Simulation summary

ordered Ge0.1Si0.9 (space group #8), P = 1.5 GPa by GGA-PBEsol -> computed band gap E_g 0.43 eV
LiBiV2O7 (space group C2) by B3LYP -> computed band gap E_g 3.91 eV
calcium metaantimonate (CaSb2O6) (space group #225) by PBE+U -> computed band gap E_g 0.00 eV [measured: CaSb2O6 (layered structure, P-31m): band gap = 3.6 eV]
ordered MoSe0.25Te1.75 (space group #156), +1% strain along the [1-100] axis, no transverse cell relaxation by HSE06@PBE -> computed band gap E_g 0.87 eV
sodium barium lutetium selenide Na3BaLuSe4 (space group #215), uniaxial strain ∥ [001]: +0.5% by HSE06@PBE -> computed band gap E_g 3.24 eV
L10 AuPd by GGA-PBEsol -> computed band gap E_g 0.00 eV
RuIrCu6Al8 intermetallic (space group #65), uniaxial strain ∥ [100]: +0.5% by revPBE -> computed band gap E_g 0.00 eV
ordered Sn0.125Ge0.125Si0.75 (space group #160) by RPBE -> computed band gap E_g 0.31 eV
rock-salt barium telluride (space group #225), uniaxial strain ∥ [001]: +2.4% by HSE06 hybrid DFT -> computed band gap E_g 1.99 eV
Cl5IPbSnTl2 (space group #47), with the lattice vectors of Cs2PbSnICl5 by HSE06 hybrid DFT -> computed band gap E_g 1.92 eV
lead zinc iodide PbZnI4 (space group #156) by PBE+D3(BJ) -> computed band gap E_g 1.39 eV
HfSSe (space group #11) by HSE06@PBE -> computed band gap E_g 1.54 eV
WHfS4 (space group P-6m2) by HSE06 hybrid DFT -> computed band gap E_g 0.00 eV
lithium indium chloride LiInCl4, isolated sheet by GGA-PBEsol -> computed band gap E_g 3.39 eV
silicon carbide (SiC) (space group #156) by HSE06@PBE -> computed band gap E_g 2.69 eV [measured: SiC (α (hexagonal), P63mc): band gap = 2.9 eV]
TiTaAlC (space group P-3m1), P-3m1 order with 0% unlike pairs by GGA-PBE -> computed band gap E_g 0.00 eV
BrCsI2Sn (space group #123), (001) plane strained biaxially by +1.6% by revPBE -> computed band gap E_g 0.73 eV [measured: unstrained BrCsI2Sn (phase not stated): optical gap = 1.37 eV (Tauc plot)]
GePdPtSi (space group #6), uniaxial strain ∥ [001]: -3.6% by r2SCAN meta-GGA -> computed band gap E_g 0.00 eV
copper(I) sulfide (Cu2S) (space group #141), biaxially strained by +2.25% in the (001) plane, cell otherwise fixed by DFT-LDA -> computed band gap E_g 0.00 eV [measured: unstrained Cu2S (chalcocite, P21/c): band gap = 1.2 eV (direct)]
ordered InP0.5As0.5 (space group #115) by HSEsol -> computed band gap E_g 0.57 eV
magnesium orthosilicate (Mg2SiO4) (space group #164), biaxially strained by +3% in the (10-10) plane, cell otherwise fixed by GGA-PBEsol -> computed band gap E_g 4.23 eV [measured: unstrained Mg2SiO4 (forsterite, Pnma): band gap = 7.8 eV]
monoclinic hafnium oxide (space group #14), P = 3 GPa by HSE06@PBE -> computed band gap E_g 5.97 eV [measured: HfO2 (monoclinic, P21/c) at ambient pressure: band gap = 5.8 eV]
TiCo intermetallic (space group #187) by GGA-PBEsol -> computed band gap E_g 0.00 eV [measured: TiCo (Pm-3m): band gap = 0 eV (a metal, no gap)]
Co2NiAg intermetallic (space group #25) by r2SCAN meta-GGA -> computed band gap E_g 0.00 eV